Simulation summary

Task: estimate the r2SCAN+rVV10 result for BaI4La [C2/c, #15].
Answer: interband ε2 (0.5 eV) 1.1, interband ε2 (0.75 eV) 0.78, interband ε2 (1 eV) 0.69, interband ε2 (1.25 eV) 1.3, interband ε2 (1.5 eV) 2.5 and interband ε2 (2 eV) 1.4